Simulation summary

bare Ru(0001) surface, reaction Ir(acac)3 → C15H20IrO6* + H* (by C-H scission; Ir(acac)3 = tris(acetylacetonato)iridium), in-plane cell area 1.57 nm²
functional: r²SCAN+rVV10
remark: not checked against measurements
ΔEr for forming the adsorbed products from the non-interacting reactants, with the surface annealed: -4.10 eV

O-terminated TiN(111) with 1 ML O on the sites of the next N layer and H on 1/3 of the O atoms, in-plane cell area 1.62 nm²
functional: r²SCAN+rVV10
work function Φ: 3.53 eV

a-SiO2/O-Co(C5H5)* with 4.1 OH nm⁻², formed via O-H* + CoCp2 → O-Co(C5H5)* + CpH, reaction Co(C5H5)* + H2 → CoH(C5H5)* + H* (with that H on an atom that held the fragment), 1.45 nm² surface unit cell, gas-phase pressure of 10 Pa
functional: transition-state theory on optB88-vdW//r²SCAN+rVV10
remark: not checked against measurements; a spin crossing wasn't calculated; an unconfirmed saddle; one patch of a glass that a learned potential made; the precursor's own reaction is doubtful; the product can fall back, so it assumes a further step that takes 1 s; the slab has a lower form; with estimated vibrations
log10(net TOF / s⁻¹) at 150 °C, without competing reactions: -13.9
log10(net TOF / s⁻¹) at 250 °C, without competing reactions: -13.6
log10(net TOF / s⁻¹) at 350 °C, without competing reactions: -13.5
log10(net TOF / s⁻¹) at 450 °C, without competing reactions: -13.4

bare W(110) surface, reaction Si2Cl6 → Si(SiCl3)Cl2* + Cl* at a full inhibitor layer of butanethiol (bound by BuSH → C4H9S* + ½ H2; 6.1 per nm²), less one molecule per cell,, in-plane cell area 1.48 nm²
functional: optB88-vdW//r²SCAN+rVV10
remark: not checked against measurements; other bonds change too; the reference layer relaxed to a lower form
ΔE_rxn (separated reactants → adsorbed products): -0.21 eV

bare Cu(111) surface, reaction RuO4 → RuO3* + O* at a full inhibitor layer of butanethiol (bound by BuSH → C4H9S* + ½ H2; 6.1 per nm²), 1.48 nm² surface unit cell, gas-phase pressure of 10 Pa
functional: transition-state theory on rev-vdW-DF2//r²SCAN+rVV10
remark: not checked against measurements; from a constrained structure, not a true saddle; the adsorbed precursor is ionized, so this holds only at about one per cell; the inhibitors move aside, over an unknown barrier; the top may be a constrained point on the way into the layer; the top of the way in, as none of the reaction's own was located; with estimated vibrations
base-10 logarithm of the unimolecular rate constant from the adsorbed state in s⁻¹ at 250 °C: -2.8

Si(100)-(2×1), with one H on each dimer atom, carrying the product of Si-H* + Ru(C6H6)(chd) → Si-Ru(C6H6)(chd·H)*, reaction Ru(C6H6)(chd·H)* + H2 → Ru(chd·H)(H2)* + C6H6 (with the co-reactant's H-H bond parted), in-plane cell area 1.18 nm²
functional: r²SCAN+rVV10
minimum possible magnitude of the transition state's imaginary frequency: 177 cm^-1
zero-point vibrational energy (ZPVE) correction to the transition-state energy vs separated reactants: 0.04 eV

surface-hydroxylated (-111)-oriented monoclinic HfO2 carrying 2.3 terminally bound and 2.3 bridged OH per nm², tricarbonyl(trimethylenemethane)ruthenium adsorbed on a full inhibitor layer of (dimethylamino)trimethylsilane (bound by SiMe3(NMe2) + H* → SiC3H9* + C2H7N; 3.1 per nm²), less one molecule per cell,, in-plane cell area 1.31 nm²
functional: transition-state theory on optB88-vdW//r²SCAN+rVV10
remark: not checked against measurements; the reference layer relaxed to a lower form; with estimated vibrations
log10 k_des (k_des in s⁻¹) for desorption of the intact molecule at 150 °C: 11.7

OH/H-terminated Si0.5Ge0.5(100) (Si-OH and Ge-H on every dimer, alternating from side to side along the row), reaction Ge-H* + MoCl5 → Ge-MoCl4* + HCl, in-plane cell area 1.22 nm²
functional: rev-vdW-DF2//r²SCAN+rVV10
remark: not checked against measurements; one random arrangement of the alloy
energy of the separated products relative to the separated reactants: -1.00 eV

TiN(111) with a monolayer of O occupying the next N sites and an H:O ratio of 1:3 in that layer, versus amorphous SiO2 with 4.1 OH per nm², initial uptake of Mo(C6H6)2 with no inhibitor, partial pressure of the precursor: 10 Pa
functional: transition-state theory on r²SCAN+rVV10 (no better than guessing on published processes)
remark: this method missed its lab check on sticking probabilities; first steps on ideal surfaces, not a film's selectivity; one patch of a glass that a learned potential made; the limits are for a further step that takes 1 s or no time; the slab has a lower form; this approach missed its lab check on selectivity; uptake on SiO2 may be too low; uptake on oxidised TiN may be too low
lower-bound estimate of the decadic logarithm of the uptake-rate ratio of oxidised TiN to SiO2 at 150 °C: -9.0
lower-bound estimate of the decadic logarithm of the uptake-rate ratio of oxidised TiN to SiO2 at 250 °C: -7.0
lower-bound estimate of the decadic logarithm of the uptake-rate ratio of oxidised TiN to SiO2 at 350 °C: -5.7
log10(rox-TiN/r_SiO2) upper bound (150 °C): -6.0
log10(rox-TiN/r_SiO2) upper bound (250 °C): -2.0
log10(rox-TiN/r_SiO2) upper bound (350 °C): 0.7

bare Co(0001) surface, reaction CCTBA → C12H9Co2O6* + H* (by C-H scission; CCTBA = dicobalt hexacarbonyl tert-butylacetylene), in-plane cell area 1.47 nm²
functional: rev-vdW-DF2//r²SCAN+rVV10
remark: not checked against measurements
ΔE_rxn (separated reactants → adsorbed products): -4.80 eV

amorphous Al2O3 film surface with an areal OH density of 7.2/nm², reaction [C8H17O3P]H* + MoO2Cl2 → [C8H17O3P]MoO2Cl* + HCl at a full inhibitor layer of octylphosphonic acid (bound by OctPO3H2 → OctPO3H2*; 4.5 per nm²), in-plane cell area 1.11 nm²
functional: HSE06-D3(BJ)//r²SCAN+rVV10
remark: not checked against measurements; from a constrained structure, not a true saddle; one patch of a glass that a learned potential made; the constraint may raise the top; the products lie above the transition state; the reference layer relaxed to a lower form; the slab has a lower form
transition-state energy referenced to the reactants at infinite separation: 0.79 eV

amorphous Si3N4, surface groups: 4.3 NH2/nm² + 4.3 NH/nm², reaction N-H* + HfCl4 → N-HfCl3* + HCl at a full inhibitor layer of (3-aminopropyl)triethoxysilane (bound by APTES → SiC9H22NO3* + H*; 1.7 per nm²), less one molecule per cell,, in-plane cell area 1.16 nm²
functional: ωB97M-V//r²SCAN+rVV10
remark: not checked against measurements; an unconfirmed saddle; its edge-sharing tetrahedra may be unusually reactive; one patch of a glass that a learned potential made; the slab has a lower form
transition-state energy referenced to the reactants at infinite separation: -1.85 eV
ETS − EIS, with the adsorbed state as initial state (IS): 0.75 eV
ΔETS = ETS(with inhibitor) − ETS(without inhibitor), best site on each surface: -0.52 eV